Calculated properties

crystal; symmetry; theory; remark; energy of mixing from SbSe2 and SbS2 in the C2/m structure [meV/atom]
Sb₂SeS₃; Cm, No. 8; MS1; doubtful: it includes the strain energy of another functional's geometry; -1.249